With r2SCAN, we obtain for ordered In0.25Ga0.25Al0.5P in P-4m2 a volume of 21.7 Å³ per atom.
With r2SCAN, we obtain for NiPdSi2 in Pmc2_1 (-2.4% [100] uniaxial strain) a volume of 13.3 Å³ per atom.